Cu2HgSe3 (space group R3m, rhombohedral) was studied in r²SCAN+rVV10, where its formation enthalpy equals -0.06 eV atom⁻¹. Ag16Al15SbSe24Te8 (space group P1, triclinic) was studied in HSEsol, where its formation enthalpy equals -0.63 eV atom⁻¹. Within r²SCAN+rVV10, melilite-type Ba2Ge2O7Zn is found to have a formation enthalpy of -2.42 eV atom⁻¹. K2Se5 (space group P2_12_12_1, orthorhombic) was studied in r²SCAN+rVV10, where its formation enthalpy equals -0.69 eV atom⁻¹. Within r²SCAN, ScSi16Zr15 (space group Cm, monoclinic) is found to have a formation enthalpy of -0.97 eV atom⁻¹. Zn2BeO3 (space group Imm2) was studied in r²SCAN, where its formation enthalpy equals -2.02 eV atom⁻¹. Within r²SCAN, MoN2Y (space group P-1, triclinic) is found to have a formation enthalpy of -1.17 eV atom⁻¹. Au3Cs2K5 (space group Cmc2_1, orthorhombic) was studied in r²SCAN, where its formation enthalpy equals -0.18 eV atom⁻¹. CaHgPb (space group P6_3/mmc, hexagonal) was studied in GGA-PBEsol, where its formation enthalpy equals -0.41 eV atom⁻¹. Within r²SCAN+rVV10, La6Ir3Te (space group P21/m) is found to have a formation enthalpy of -0.92 eV atom⁻¹. VFe (space group Fd-3m) was studied in r²SCAN, where its formation enthalpy equals -0.07 eV atom⁻¹. Within HSE06+D3, B31GaN32 (space group Imm2, orthorhombic) is found to have a formation enthalpy of -1.28 eV atom⁻¹.